Calculated properties

Q: What does r²SCAN+rVV10 give for the band of the wag of OH2 bonded to Mg (mixed with the rock of OH2 bonded to Mg; skeletal bend at Si bonded to four O; one mode per cell) at the reacting site before the step Mg-O-H* + Hf(NMe2)4 → Mg-O-Hf(NMe2)3* + HNMe2 (earlier: MgCp2 binds at O-H and loses Cp as CpH, then H2O replaces the grafted group's Cp with OH, releasing CpH) on α-cristobalite SiO2(101) with a single-silanol density of 4.9 nm⁻² (simulation cell of 1.6 nm²) (remark: not checked against measurements; other bonds also changed, which the equation doesn't show)?
A: The I_IR per cell (E ⊥ surface) is 27 km/mol.